Simulation summary

Within r²SCAN+rVV10, a shorted capacitor of wurtzite Al0.67Sc0.33N (0001) between Ti-ended TiN(111) electrodes (8 cation planes thick, ordered alloy with zigzag chains of the rarer cation, rock-salt TiN strained to fit the film, abrupt single-domain model, polarized from bottom to top, with one added H atom in the layer of cation plane 7 from the bottom, one per 55 Å², neutral cell) (remark: not checked against measurements; the electrode is strained by up to 5.6%) is found to have a dNN(H–Sc) for the added H, after relaxation of 2.21 Å, a dNN(H–N) for the added H, after relaxation of 1.03 Å and a dNN(H–Al) for the added H, after relaxation of 2.09 Å.